Simulation summary

SrBi2B4O10 (space group P-1), electrons | HSE06 + spin-orbit coupling (remark: The electrons are so heavy that they may hop rather than move in bands, which the calculation assumes) | peak relaxation-time-normalized power factor at 300 K: 4.0 ×10¹⁰ W/(m K² s) | peak relaxation-time-normalized power factor at 600 K: 3.2 ×10¹⁰ W/(m K² s) | peak relaxation-time-normalized power factor at 900 K: 3.0 ×10¹⁰ W/(m K² s)
triclinic iron oxide Fe15O16 (space group P1) | r2SCAN+U | distance to the convex hull: 59 meV atom⁻¹ | crystallographic density D_x: 5.50 g/cc
rhombohedral magnesium nickel silicide MgNi3Si6 (space group R-3m) | r2SCAN meta-GGA | EPC constant λ: 0.26 | relative contribution of the three lowest phonon branches to λ: 19 % | superconducting transition temperature: 0.00 K | anisotropic superconducting transition temperature: 0.00 K | γ (with electron-phonon mass enhancement): 6.2 mJ/(K² mol of formula units) | spin-summed density of states at the Fermi energy: 0.21 per eV per atom
ZnInGeAs3 (space group Cm), holes | r2SCAN + spin-orbit coupling (remark: The undoped crystal's own electrons and holes change the coefficient by 10 μV/K or more up to 10¹⁹ per cm³ at 300 K, up to 10¹⁹ at 600 K and up to 10²⁰ at 900 K, and the second set's often at heavier doping and lower temperature too. Those values, of which some even have their sign reversed, hang on the gap, and on giving electrons and holes the same relaxation time. r2SCAN usually makes a gap too narrow. HSE06 gives these bands a gap of 0.25 eV) | thermopower at 900 K for a doping level of 1e+18 cm⁻³: -57 uV/K | thermopower at 900 K for a doping level of 1e+19 cm⁻³: -18 uV/K | thermopower at 900 K for a doping level of 1e+20 cm⁻³: 158 uV/K | thermopower at 900 K for a doping level of 1e+21 cm⁻³: 91 uV/K
triclinic CuMg2(AsO4)2 (space group P-1), for T = 600 K | r2SCAN meta-GGA | κ_L along a: 6.7 W m-1 K-1 | κ_L,b: 5.4 W m-1 K-1 | lattice thermal conductivity along the c axis: 4.7 W m-1 K-1
orthorhombic ordered SnTe0.75Se0.25 (space group Cmmm), electron transport | r2SCAN + spin-orbit coupling (remark: The undoped crystal's own electrons and holes change the coefficient by 10 μV/K or more up to 10¹⁹ per cm³ at 300 K, up to 10²⁰ at 600 K and up to 10²⁰ at 900 K, and the second set's often at heavier doping and lower temperature too. Those values, of which some even have their sign reversed, hang on the overlap, and on giving electrons and holes the same relaxation time. r2SCAN can close a real gap. HSE06 gives these bands no gap) | peak relaxation-time-normalized power factor at 600 K with S at least 100 μV K⁻¹ in absolute value: 53 ×10¹⁰ W/(m K² s)
Sr3SeS2 (space group Immm), holes | r2SCAN + spin-orbit coupling | thermopower at 300 K for a doping level of 1e+18 cm⁻³: 503 uV/K | thermopower at 300 K for a doping level of 1e+19 cm⁻³: 311 uV/K | thermopower at 300 K for a doping level of 1e+20 cm⁻³: 147 uV/K | thermopower at 300 K for a doping level of 1e+21 cm⁻³: 55 uV/K
monoclinic copper hafnium selenide Cu2HfSe3 (space group C2/m), mobile holes (h⁺) | r2SCAN + spin-orbit coupling (remark: The undoped crystal's own electrons and holes change the coefficient by 10 μV/K or more up to 10¹⁸ per cm³ at 600 K and up to 10¹⁹ at 900 K, and the second set's often at heavier doping and lower temperature too. Those values, of which some even have their sign reversed, hang on the gap, and on giving electrons and holes the same relaxation time. r2SCAN usually makes a gap too narrow. HSE06 gives these bands a gap of 1.21 eV) | thermopower at 900 K for a doping level of 1e+18 cm⁻³: -66 uV/K | thermopower at 900 K for a doping level of 1e+19 cm⁻³: 398 uV/K | thermopower at 900 K for a doping level of 1e+20 cm⁻³: 338 uV/K | thermopower at 900 K for a doping level of 1e+21 cm⁻³: 161 uV/K
rhombohedral barium nickel ruthenium oxide Ba2NiRuO6 (space group R-3m) | r2SCAN+U (remark: In frozen waves, with the same functional and other k-points, the mode nearest to the one at 205 cm⁻¹ lies at 217, so that frequency is doubtful; In frozen waves, with the same functional and other k-points, the mode nearest to the one at 485 cm⁻¹ lies at 509, so that frequency is doubtful) | percentage lattice strain Δa/a at 1% volume dilatation: 0.35 | Δc/c_0 in percent at a ΔV/V_0 of 1%: 0.30
YAg3Te3 (space group R-3) | r2SCAN+rVV10 | vibrational free energy at 50 K: 15 meV atom⁻¹ | vibrational free energy at 100 K: 6 meV atom⁻¹ | vibrational free energy at 200 K: -27 meV atom⁻¹ | vibrational free energy at 298 K: -72 meV atom⁻¹ | vibrational free energy at 600 K: -255 meV atom⁻¹ | vibrational free energy at 1000 K: -557 meV atom⁻¹
ferroelectric KDP | r2SCAN meta-GGA | static k value: 5.9 [expt.: static permittivity = 4.9 (low-temperature value from linear fit of data 15 mK to 7 K, extrapolated to 0 K)]
Mg8Rh4B (space group Fd-3m) | r2SCAN meta-GGA | rms vibrational amplitude of magnesium along a single axis at T = 0 K: 0.060 Å | rms vibrational amplitude of rhodium along a single axis at T = 0 K: 0.040 Å | rms vibrational amplitude of boron along a single axis at T = 0 K: 0.063 Å